Formula  Space group  System  Theory  Remark  Result
V0.062Ga0.938N  #186  chemically disordered alloy  r2SCAN  -  mixing energy 34.1 meV per atom; regular-solution interaction parameter 1.163 eV per shared site; mass density 6.00 g/cm3; excess volume relative to Vegard's law 1.1 %
HfZrO4  Pc  Ga on Hf's site next to Mg on Hf's site, an ordered alloy  HSE06  the host may rearrange around Ga_Hf–Mg_Hf(0)  total magnetic moment in charge state 0 1 μB